Calculations on BeCd3S2Se2 (R3m) with PET-MAD-S 1.6 (machine-learned potential) (remark: without LO-TO splitting) yield a highest Γ-point phonon frequency of 376 cm^-1. With r2SCAN+D3(BJ), we obtain for TiSn2Se6 (P-31m) (remark: without LO-TO splitting) a highest Γ-point phonon frequency of 262 cm^-1. With r2SCAN+D3(BJ), we obtain for GeF4 (I-43m) (at 2 gigapascals) (remark: without LO-TO splitting) a highest Γ-point phonon frequency of 758 cm^-1. Calculations on Fe2BiNbO6 (R3) with rVV10 (remark: without LO-TO splitting) yield a highest Γ-point phonon frequency of 622 cm^-1.